Calculations on SiH₃SiH₂(ads) → SiH₃(ads) + SiH₂(ads) on hexagonal MoSi₂(101̄1) (Si termination) with RPBE//rev-vdW-DF2 (remark: a bond is so stretched that an adsorbate may be little more than its pieces; further bonds break past the saddle) yield an activation energy from the adsorbed reactant of 0.13 eV.
With r²SCAN on HSE06 geometries, we obtain for a nitrogen-for-oxygen substitution (NO) in rutile O₂Sn (charge 0, spin 1/2, about C2v symmetry, nucleus: O with 3 Sn at 2.06 to 2.07 Å, 2.93 Å from the atom with the most spin, mean of 4 alike, the higher in isotropic coupling's size of 2 such) an electric quadrupole interaction constant eQV_zz/h of O-17 of 6.21 MHz and a Voronoi spin population of the atom of 0.014 electrons.
With ωB97X-D3(BJ), we obtain for gaseous AlHCl⁻ (singlet, anion of: chlorohydridoaluminium) a q_Hirshfeld(Al) of -0.27 e, a q_Hirshfeld(H) of -0.28 e and a q_Hirshfeld(Cl) of -0.45 e.
With r²SCAN+rVV10, we obtain for the reaction O-H* + ZrCl4 → O-ZrCl3* + HCl (first ligand exchange) on Ge(100)-(2×1) with one OH and one H per dimer, all OH on the same side of the dimer row (1.28 nm² cell) a length of the newly formed Zr-O bond in the product of 1.91 Å.